formula; symmetry; functional; result
tetragonal Cu2Zr3; P4/mmm; r²SCAN; "colour CIELAB (L*) 78; colour CIELAB (a*) 1; colour CIELAB (b*) 6; colour CIELAB (C*) 6"
monoclinic CaTlO2Br; P2_1/m; r²SCAN; "electron mass (at 8° from [101]) 0.47 m_e; electron mass (along b) 0.63 m_e; electron mass (at 3° from [10−1]) 0.64 m_e"
cubic IrCr4Mo; F-43m; r²SCAN; "reflectance (450 nm) 61 %; reflectance (550 nm) 68 %; reflectance (633 nm) 69 %; reflectance (650 nm) 69 %"
orthorhombic NH4N5; Pcca; r2SCAN+rVV10 shifted to the HSE06 gap; "refractive index at 589 nm (along a) 1.68; refractive index at 589 nm (along b) 1.52; refractive index at 589 nm (along c) 1.73"
hexagonal Cu3Sr; P6_3/mmc; r²SCAN; "reflectance (450 nm) 50 %; reflectance (550 nm) 56 %; reflectance (633 nm) 63 %; reflectance (650 nm) 64 %"
tetragonal RhMnV2; P4/mmm; r²SCAN; "unscreened plasma energy of free electrons 4.99 eV; least unscreened plasma energy over polarisations 4.83 eV; lowest plasmon 10.56 eV; plasmonic quality −ε1/ε2 at 633 nm 0.05; sunlight absorbed by an opaque piece 38 %; daylight through a 10 nm film 20 %"
perovskite CaZrS3; Pnma; r²SCAN; mean electron effective mass 0.59 electron masses
orthorhombic NbThN3; Cmcm; r2SCAN shifted to the HSE06 gap; "calculated onset above band gap 0.55 eV; onset of direct absorption at 10 per μm 3.17 eV; direct absorption at 589 nm 0.086 per μm; efficiency of an ideal solar cell 0.5 μm thick by direct absorption 11.0 %"
Nb3CrMn8; Cm; r²SCAN; formation energy 0.1 eV per atom
tetragonal Zn2MgSc2; P4/mbm; r²SCAN; "colour CIELAB (L*) 84; colour CIELAB (a*) -8; colour CIELAB (b*) 12; colour CIELAB (C*) 15"
Sc3Au4Zn; P4/mmm; r²SCAN; "plasma frequency 4.77 eV; rms Fermi velocity 5.94 ×10⁵ m/s; resistivity times mean free path 13.4 ×10⁻¹⁶ Ω m²; lowest plasma frequency 4.07 eV; highest plasma frequency 5.09 eV; resistivity times mean free path along best axis 12.0 ×10⁻¹⁶ Ω m²"
tetragonal PdTa2Hf2; I4/mmm; r²SCAN; "colour CIELAB (L*) 80; colour CIELAB (a*) -1; colour CIELAB (b*) 1; colour CIELAB (C*) 2"
La3RuPd2; Cmmm; r²SCAN; "electrons per atom (filled shells, Pd 4d) 9.3; band centre from the Fermi level (filled shells, Pd 4d) -3.22 eV"
NH4K5Zn4Sn5S17; I-4m2; r2SCAN+rVV10 shifted to the HSE06 gap; "refractive index at 589 nm (across c) 2.18; refractive index at 589 nm (along c) 2.17"
monoclinic Au6Sc2Y; C2/m; r²SCAN; "interband ε2 (0.5 eV) 67; interband ε2 (0.75 eV) 40; interband ε2 (1 eV) 25; interband ε2 (1.25 eV) 22; interband ε2 (1.5 eV) 18; interband ε2 (2 eV) 17"
tetragonal HfLa3; I4/mmm; r²SCAN; "interband ε2 (3 eV) 10; interband ε2 (5 eV) 4.2"